Computed values

[PBE] CrI₃, freestanding sheet: lowest optical phonon frequency at Γ (imaginary shown as negative) = 45.93 cm-1